DFT results

Task: estimate the HSE06 + SOC result for SrAl2Sb2 (space group R-3m).
Answer: 300 K intrinsic carrier concentration 3e+16 cm⁻³, 600 K intrinsic carrier concentration 1.4e+18 cm⁻³ and 900 K intrinsic carrier concentration 6.6e+18 cm⁻³

Task: estimate the r2SCAN + SOC result for BaLaCuTe2Se (space group Cmcm) (remark: The undoped crystal's own electrons and holes change the coefficient by 10 μV/K or more up to 10¹⁸ per cm³ at 900 K, and the second set's often at heavier doping and lower temperature too. Those values hang on the gap, and on giving electrons and holes the same relaxation time. r2SCAN usually makes a gap too narrow. HSE06 gives these bands a gap of 1.22 eV).
Answer: 600 K intrinsic carrier concentration 6e+15 cm⁻³ and 900 K intrinsic carrier concentration 2.5e+17 cm⁻³

Q: What does HSE06 + SOC give for Cu2O3 (copper(III) oxide) (space group Fdd2)?
A: The 900 K intrinsic carrier concentration is 7.6e+16 cm⁻³.

Task: estimate the r2SCAN + SOC result for CaLa2Te4 (space group I-42d).
Answer: 600 K intrinsic carrier concentration 2e+14 cm⁻³ and 900 K intrinsic carrier concentration 3.9e+16 cm⁻³

Task: estimate the r2SCAN + SOC result for BaPd (space group Cmcm) (remark: The undoped crystal's own electrons and holes change the coefficient by 10 μV/K or more up to 10²⁰ per cm³ at 300 K, up to 10²¹ at 600 K and up to 10²¹ at 900 K, and the second set's often at heavier doping and lower temperature too. Those values hang on the overlap, and on giving electrons and holes the same relaxation time).
Answer: 300 K intrinsic carrier concentration 1.5e+20 cm⁻³, 600 K intrinsic carrier concentration 2.1e+20 cm⁻³ and 900 K intrinsic carrier concentration 3.2e+20 cm⁻³

Task: estimate the r2SCAN + SOC result for Hg2GeO4 (space group Fddd) (remark: The undoped crystal's own electrons and holes change the coefficient by 10 μV/K or more up to 10¹⁸ per cm³ at 900 K, and the second set's often at heavier doping and lower temperature too. Those values hang on the gap, and on giving electrons and holes the same relaxation time. r2SCAN usually makes a gap too narrow. HSE06 gives these bands a gap of 2.47 eV).
Answer: 900 K intrinsic carrier concentration 1.8e+16 cm⁻³

Q: What does r2SCAN + SOC give for monoclinic barium bismuthate (space group C2/m) (remark: The undoped crystal's own electrons and holes change the coefficient by 10 μV/K or more up to 10¹⁸ per cm³ at 300 K, up to 10²⁰ at 600 K and up to 10²⁰ at 900 K, and the second set's often at heavier doping and lower temperature too. Those values, of which some even have their sign reversed, hang on the gap, and on giving electrons and holes the same relaxation time. r2SCAN usually makes a gap too narrow. HSE06 gives these bands a gap of 0.59 eV)?
A: The 300 K intrinsic carrier concentration is 3.4e+17 cm⁻³, the 600 K intrinsic carrier concentration is 8.4e+18 cm⁻³ and the 900 K intrinsic carrier concentration is 3.2e+19 cm⁻³.

Q: What does HSE06 + SOC give for Sr4AsNTe (space group Cmcm)?
A: The 600 K intrinsic carrier concentration is 5.3e+14 cm⁻³ and the 900 K intrinsic carrier concentration is 4.3e+16 cm⁻³.

Task: estimate the r2SCAN + SOC result for Ba5Cd2Sb4O2 (space group C2/m) (remark: The undoped crystal's own electrons and holes change the coefficient by 10 μV/K or more up to 10¹⁸ per cm³ at 300 K, up to 10²⁰ at 600 K and up to 10²⁰ at 900 K, and the second set's often at heavier doping and lower temperature too. Those values, of which some even have their sign reversed, hang on the gap, and on giving electrons and holes the same relaxation time. r2SCAN usually makes a gap too narrow. HSE06 gives these bands a gap of 0.37 eV).
Answer: 300 K intrinsic carrier concentration 8.2e+17 cm⁻³, 600 K intrinsic carrier concentration 1.1e+19 cm⁻³ and 900 K intrinsic carrier concentration 3.3e+19 cm⁻³

Task: estimate the HSE06 + SOC result for TaAs (tantalum arsenide) (space group I4_1md).
Answer: 300 K intrinsic carrier concentration 2.9e+19 cm⁻³, 600 K intrinsic carrier concentration 8.2e+19 cm⁻³ and 900 K intrinsic carrier concentration 1.6e+20 cm⁻³

Task: estimate the HSE06 + SOC result for Ag2MgSnS4 (space group P-42m).
Answer: 900 K intrinsic carrier concentration 3.8e+15 cm⁻³

Task: estimate the r2SCAN + SOC result for Ba5Bi2O2 (space group P4/mmm) (remark: The undoped crystal's own electrons and holes change the coefficient by 10 μV/K or more up to 10¹⁸ per cm³ at 300 K, up to 10¹⁹ at 600 K and up to 10¹⁹ at 900 K, and the second set's often at heavier doping and lower temperature too. Those values hang on the gap, and on giving electrons and holes the same relaxation time. r2SCAN usually makes a gap too narrow. HSE06 gives these bands a gap of 0.16 eV).
Answer: 300 K intrinsic carrier concentration 1.1e+18 cm⁻³, 600 K intrinsic carrier concentration 5.2e+18 cm⁻³ and 900 K intrinsic carrier concentration 1.4e+19 cm⁻³

Task: estimate the r2SCAN + SOC result for Cu2HgSnTe2S2 (space group C2) (remark: The undoped crystal's own electrons and holes change the coefficient by 10 μV/K or more up to 10¹⁹ per cm³ at 300 K, up to 10²⁰ at 600 K and up to 10²⁰ at 900 K, and the second set's often at heavier doping and lower temperature too. Those values, of which some even have their sign reversed, hang on the gap, and on giving electrons and holes the same relaxation time. r2SCAN usually makes a gap too narrow. HSE06 gives these bands a gap of 0.51 eV).
Answer: 300 K intrinsic carrier concentration 1.1e+18 cm⁻³, 600 K intrinsic carrier concentration 7.8e+18 cm⁻³ and 900 K intrinsic carrier concentration 2.6e+19 cm⁻³

Task: estimate the r2SCAN + SOC result for CuAlZrS4 (space group Imma) (remark: The undoped crystal's own electrons and holes change the coefficient by 10 μV/K or more up to 10¹⁸ per cm³ at 300 K, up to 10¹⁹ at 600 K and up to 10²⁰ at 900 K, and the second set's often at heavier doping and lower temperature too. Those values, of which some even have their sign reversed, hang on the gap, and on giving electrons and holes the same relaxation time. r2SCAN usually makes a gap too narrow. HSE06 gives these bands a gap of 0.86 eV).
Answer: 300 K intrinsic carrier concentration 1.6e+17 cm⁻³, 600 K intrinsic carrier concentration 4.5e+18 cm⁻³ and 900 K intrinsic carrier concentration 2e+19 cm⁻³

Q: What does r2SCAN + SOC give for ordered SnTe0.2Se0.8 (space group C2/m) (remark: The undoped crystal's own electrons and holes change the coefficient by 10 μV/K or more up to 10¹⁸ per cm³ at 300 K, up to 10¹⁹ at 600 K and up to 10²⁰ at 900 K, and the second set's often at heavier doping and lower temperature too. Those values, of which some even have their sign reversed, hang on the gap, and on giving electrons and holes the same relaxation time. r2SCAN usually makes a gap too narrow. HSE06 gives these bands a gap of 0.14 eV)?
A: The 300 K intrinsic carrier concentration is 7.9e+17 cm⁻³, the 600 K intrinsic carrier concentration is 1e+19 cm⁻³ and the 900 K intrinsic carrier concentration is 3.3e+19 cm⁻³.

Q: What does HSE06 + SOC give for ordered Bi2Te1.5Se1.5 (space group Cm)?
A: The 300 K intrinsic carrier concentration is 1.5e+17 cm⁻³, the 600 K intrinsic carrier concentration is 3.8e+18 cm⁻³ and the 900 K intrinsic carrier concentration is 1.5e+19 cm⁻³.

Task: estimate the HSE06 + SOC result for SrCuScS3 (space group Cmcm).
Answer: 900 K intrinsic carrier concentration 6.7e+14 cm⁻³

Task: estimate the HSE06 + SOC result for Ag3SeO3F3 (space group R3).
Answer: 600 K intrinsic carrier concentration 2.1e+16 cm⁻³ and 900 K intrinsic carrier concentration 8.4e+17 cm⁻³

Task: estimate the r2SCAN + SOC result for ordered Bi2Te0.5S2.5 (space group C2/m) (remark: The undoped crystal's own electrons and holes change the coefficient by 10 μV/K or more up to 10¹⁸ per cm³ at 300 K, up to 10²⁰ at 600 K and up to 10²⁰ at 900 K, and the second set's often at heavier doping and lower temperature too. Those values, of which some even have their sign reversed, hang on the gap, and on giving electrons and holes the same relaxation time. r2SCAN usually makes a gap too narrow. HSE06 gives these bands a gap of 0.33 eV).
Answer: 300 K intrinsic carrier concentration 2.4e+17 cm⁻³, 600 K intrinsic carrier concentration 7.4e+18 cm⁻³ and 900 K intrinsic carrier concentration 3.3e+19 cm⁻³

Task: estimate the r2SCAN + SOC result for defect chalcopyrite HgGa2Te4 (space group I-4) (remark: The undoped crystal's own electrons and holes change the coefficient by 10 μV/K or more up to 10¹⁸ per cm³ at 900 K, and the second set's often at heavier doping and lower temperature too. Those values hang on the gap, and on giving electrons and holes the same relaxation time. r2SCAN usually makes a gap too narrow. HSE06 gives these bands a gap of 1.25 eV).
Answer: 600 K intrinsic carrier concentration 3.3e+15 cm⁻³ and 900 K intrinsic carrier concentration 1.5e+17 cm⁻³

Q: What does HSE06 + SOC give for Cu2ZnSiTe2S2 (space group C2)?
A: The 900 K intrinsic carrier concentration is 1.6e+15 cm⁻³.

Q: What does r2SCAN + SOC give for Pb3Ti2O7 (space group I4/mmm)?
A: The 900 K intrinsic carrier concentration is 2.6e+15 cm⁻³.

Q: What does r2SCAN + SOC give for Be2Ge2AsP3 (space group C2) (remark: The undoped crystal's own electrons and holes change the coefficient by 10 μV/K or more up to 10¹⁸ per cm³ at 900 K, and the second set's often at heavier doping and lower temperature too. Those values hang on the gap, and on giving electrons and holes the same relaxation time. r2SCAN usually makes a gap too narrow. HSE06 gives these bands a gap of 1.44 eV)?
A: The 600 K intrinsic carrier concentration is 2.4e+15 cm⁻³ and the 900 K intrinsic carrier concentration is 1.3e+17 cm⁻³.

Task: estimate the HSE06 result for TlDyTe2 (space group R-3m).
Answer: 600 K intrinsic carrier concentration 4.5e+15 cm⁻³ and 900 K intrinsic carrier concentration 1.8e+17 cm⁻³

Q: What does r2SCAN + SOC give for ordered Cd0.75Zn0.25Se (space group P-43m)?
A: The 600 K intrinsic carrier concentration is 3.8e+14 cm⁻³ and the 900 K intrinsic carrier concentration is 2.7e+16 cm⁻³.

Q: What does r2SCAN+U + SOC give for O1-nickel dioxide (space group P-3m1) (remark: The undoped crystal's own electrons and holes change the coefficient by 10 μV/K or more up to 10¹⁸ per cm³ at 900 K, and the second set's often at heavier doping and lower temperature too. Those values hang on the gap, and on giving electrons and holes the same relaxation time. HSE06 gives these bands a gap of 2.48 eV)?
A: The 900 K intrinsic carrier concentration is 1.2e+17 cm⁻³.

Q: What does r2SCAN + SOC give for TaMnFeGe (space group F-43m) (remark: The undoped crystal's own electrons and holes change the coefficient by 10 μV/K or more up to 10¹⁸ per cm³ at 600 K and up to 10¹⁹ at 900 K, and the second set's often at heavier doping and lower temperature too. Those values hang on the gap, and on giving electrons and holes the same relaxation time. HSE06 gives these bands a gap of 1.21 eV)?
A: The 300 K intrinsic carrier concentration is 7.5e+14 cm⁻³, the 600 K intrinsic carrier concentration is 8.1e+17 cm⁻³ and the 900 K intrinsic carrier concentration is 1.5e+19 cm⁻³.

Task: estimate the r2SCAN + SOC result for wurtzite aluminum antimonide (remark: The undoped crystal's own electrons and holes change the coefficient by 10 μV/K or more up to 10¹⁸ per cm³ at 900 K, and the second set's often at heavier doping and lower temperature too. Those values hang on the gap, and on giving electrons and holes the same relaxation time. r2SCAN usually makes a gap too narrow. HSE06 gives these bands a gap of 1.42 eV).
Answer: 900 K intrinsic carrier concentration 6.2e+16 cm⁻³

Q: What does HSE06 + SOC give for Hg2Cd3SeS4 (space group I-4m2)?
A: The 600 K intrinsic carrier concentration is 1.3e+15 cm⁻³ and the 900 K intrinsic carrier concentration is 6.4e+16 cm⁻³.

Task: estimate the r2SCAN + SOC result for HgCdTe2 (space group Pmn21) (remark: The undoped crystal's own electrons and holes change the coefficient by 10 μV/K or more up to 10¹⁸ per cm³ at 300 K, up to 10¹⁹ at 600 K and up to 10²⁰ at 900 K, and the second set's often at heavier doping and lower temperature too. Those values, of which some even have their sign reversed, hang on the gap, and on giving electrons and holes the same relaxation time. r2SCAN usually makes a gap too narrow. HSE06 gives these bands a gap of 0.45 eV).
Answer: 300 K intrinsic carrier concentration 9.7e+16 cm⁻³, 600 K intrinsic carrier concentration 1e+18 cm⁻³ and 900 K intrinsic carrier concentration 3.3e+18 cm⁻³

Q: What does HSE06 + SOC give for AgBSe2 (space group P-1)?
A: The 900 K intrinsic carrier concentration is 2.7e+15 cm⁻³.

Task: estimate the r2SCAN + SOC result for Cd3BeO4 (space group Pmn2_1) (remark: The undoped crystal's own electrons and holes change the coefficient by 10 μV/K or more up to 10¹⁹ per cm³ at 900 K, and the second set's often at heavier doping and lower temperature too. Those values, of which some even have their sign reversed, hang on the gap, and on giving electrons and holes the same relaxation time. r2SCAN usually makes a gap too narrow. HSE06 gives these bands a gap of 1.84 eV).
Answer: 600 K intrinsic carrier concentration 1.1e+16 cm⁻³ and 900 K intrinsic carrier concentration 4.3e+17 cm⁻³